Computed values

1. CrPtAs [P-62m]: AM05 largest on-site spin moment 3.174 μ_B
2. tetragonal VO$_{2}$ [I4/m, #87], at 15 GPa: PBE largest on-site spin moment 0.741 μ_B